Computed values

| Crystal | Space group | Case | Functional | Remark | Energy of formation [eV per atom] |
|---|---|---|---|---|---|
| tetragonal Zr₄N₅ | I4/m | - | MACE-MPA-0 (machine-learned potential) | - | -1.60 |
| tetragonal Nb₄Ba₂LiNaO₁₂ | I4/mmm | - | PBEsol | - | -2.75 |
| hexagonal PbO | P6₃mc | atomically thin sheet, 1 layer | vdW-DF-cx | doubtful: it includes the strain energy of another functional's geometry | -1.00 |
| monoclinic CdClI | P2₁/m | atomically thin sheet, 1 layer | rVV10 | - | -1.02 |
| trigonal Bi₂AgPt | P3̄m1 | - | r²SCAN-L | doubtful: it includes the strain energy of another functional's geometry | -0.13 |
| Ba2In5Ga3 | P-4m2 | - | r²SCAN | - | -0.49 |
| rhombohedral Cu₂MgSe₂ | R3̄m | - | MACE-MPA-0 (machine-learned potential) | - | -0.52 |
| tetragonal AgMg₂BaSi | I4mm | - | r²SCAN+SOC | - | -0.32 |
| orthorhombic FeSbTe | Pnma | - | PET-OMat-S (machine-learned potential) | not the ground state | 0.27 |
| hexagonal Mg₃Ba | P6₃/mmc | - | LDA | doubtful: it includes the strain energy of another functional's geometry | 0.01 |
| monoclinic Ba₂N₂Cl | C2/c | - | r²SCAN | - | -1.46 |
| Sc4BBrCl4 | C2/m | - | PET-OMAD-S (machine-learned potential) | - | -1.69 |
| monoclinic GaAlIn₃P₅ | Pm | - | r²SCAN | - | -0.44 |
| SnGe3 | Cmcm | - | PBEsol+D3(BJ) | doubtful: it includes the strain energy of another functional's geometry | 0.03 |
| monoclinic In₃CuAgAu | C2/m | - | MACE-MPA-0 (machine-learned potential) | - | -0.03 |
| La5PtZn4 | P4/mmm | - | PET-OMat-S (machine-learned potential) | - | -0.48 |
| orthorhombic RbIO₃ | Pmn2₁ | - | r²SCAN | doubtful: two programs disagree under PBEsol | -1.05 |
| monoclinic Al₈GaInAs₈Sb₂ | Pm | - | r²SCAN | - | -0.48 |
| orthorhombic W₄TaTi₃ | Cmm2 | - | PBEsol | - | -0.02 |
| AgSO4 | I-4 | - | PBEsol | - | -0.95 |
| Ru4Ni3 | C2/m | - | HSE06 | doubtful: it includes the strain energy of another functional's geometry | 0.20 |
| La8Sb2Te4SeS | C2/m | - | HSE06 | doubtful: it includes the strain energy of another functional's geometry | -1.86 |
| tetragonal CuTiHf | I4mm | - | HSE06 | doubtful: it includes the strain energy of another functional's geometry | -0.09 |
| orthorhombic ordered InAs₀.₈Sb₀.₂ | Imm2 | - | HSE06 | doubtful: it includes the strain energy of another functional's geometry | -0.32 |